Calculated properties

## Y5Co2Cu (Fmmm)
HSE03 results
density of states within about 0.4 eV of the Fermi level: 0.823 states/eV per atom

## scandium bismuth oxide (Sc4Bi2O) (No. 139), (1 0 0) slab, t_film = 4.3 Å
PBEsol results
density of states within about 0.2 eV of the Fermi level: 1.698 states/eV per atom

## InGa3PAs3(0 1 0) slab (No. 1), t_film = 6.0 Å
HSEsol results
electron affinity: 4.63 eV

## magnesium zinc sulfide (Mg2Zn3S5) (No. 44), (1 0 0) slab, t_film = 5.8 Å
rMS-RPBEl results
remark: doubtful: it includes the strain energy of another functional's geometry
surface energy: 0.44 J/m2